Computed values

thermal atomic layer deposition of NbSi$_2$ from Nb(CH$_3$O)$_5$, followed by SiHCl$_3$ and then H$_2$, on the Si-terminated NbSi$_2$(10$\bar{1}$2) surface, doses: 10 Pa for 2 s then 100 Pa for 10 s then 100 Pa for 10 s, with 5 s purges by a mean-field microkinetic model on RPBE//rev-vdW-DF2 (worse than guessing on published processes) (remark: this model missed its lab check; growth from the precursor alone may be false; the model has no sink for the precursor's carbon, so any that stays limits growth; some by-products' volatility is assumed; saturation is unsure, as dense layers rebuild the surface; no growth of NbSi2; that may be false, as this functional puts deposition too far uphill; not yet steady) → net Nb growth per cycle (300 °C) 0.00 atoms/nm², net Si growth per cycle (300 °C) 0.0065 atoms/nm², net Nb growth per cycle (400 °C) 0.00 atoms/nm², net Si growth per cycle (400 °C) 0.00 atoms/nm²